DFT results

r²SCAN+rVV10 and r²SCAN gives monoclinic Nd4S3Br6 (C2/c) a strongest infrared line of 238 cm-1, a strongest infrared line's intensity of 970 km/mol, a total infrared intensity of 3595 km/mol and a highest polar longitudinal frequency of 333 cm-1.
r²SCAN+rVV10 and r²SCAN predicts that cubic rubidium chloroplatinate (Rb2PtCl6) (Fm-3m) has a strongest infrared line of 329 cm-1, a strongest infrared line's intensity of 330 km/mol, a total infrared intensity of 480 km/mol and a highest polar longitudinal frequency of 340 cm-1.
r²SCAN gives rhombohedral BOYS (Sr3Y(BO3)3) (R-3) a strongest infrared line of 1195 cm-1, a strongest infrared line's intensity of 3763 km/mol, a total infrared intensity of 12008 km/mol and a highest polar longitudinal frequency of 1355 cm-1.
r²SCAN predicts that scheelite-type lutetium vanadate (I4_1/a) has a strongest infrared line of 744 cm-1, a strongest infrared line's intensity of 3421 km/mol, a total infrared intensity of 6205 km/mol and a highest polar longitudinal frequency of 915 cm-1.
r²SCAN gives wurtzite beryllium selenide a strongest infrared line of 498 cm-1, a strongest infrared line's intensity of 588 km/mol, a total infrared intensity of 922 km/mol and a highest polar longitudinal frequency of 573 cm-1.
r²SCAN+rVV10 and r²SCAN predicts that orthorhombic TiO(IO3)2 (Cmc2_1) has a strongest infrared line of 532 cm-1, a strongest infrared line's intensity of 2910 km/mol, a total infrared intensity of 12460 km/mol and a highest polar longitudinal frequency of 883 cm-1.
r²SCAN predicts that M-neodymium orthotantalate has a strongest infrared line of 555 cm-1, a strongest infrared line's intensity of 1366 km/mol, a total infrared intensity of 5991 km/mol and a highest polar longitudinal frequency of 831 cm-1.
PBEsol+U predicts that trigonal Ba3CaRu2O9 (P-3m1) has a strongest infrared line of 519 cm-1, a strongest infrared line's intensity of 4337 km/mol, a total infrared intensity of 19481 km/mol and a highest polar longitudinal frequency of 758 cm-1.
r²SCAN gives tetragonal HgBeSe2 (I-42d) a strongest infrared line of 466 cm-1, a strongest infrared line's intensity of 781 km/mol, a total infrared intensity of 1525 km/mol and a highest polar longitudinal frequency of 496 cm-1.
r²SCAN predicts that polar orthorhombic zirconium oxide has a strongest infrared line of 390 cm-1, a strongest infrared line's intensity of 621 km/mol, a total infrared intensity of 3794 km/mol and a highest polar longitudinal frequency of 792 cm-1. As measured, ZrO2 (fluorite, Fm-3m) has a zone-centre LO phonon of 680 cm⁻¹.
r²SCAN gives Ga2TiO5 (C2/c) a strongest infrared line of 234 cm-1, a strongest infrared line's intensity of 1197 km/mol, a total infrared intensity of 9933 km/mol and a highest polar longitudinal frequency of 821 cm-1.
r²SCAN gives Nb2Co2GaSb (I-42d) a strongest infrared line of 262 cm-1, a strongest infrared line's intensity of 1893 km/mol, a total infrared intensity of 4775 km/mol and a highest polar longitudinal frequency of 329 cm-1.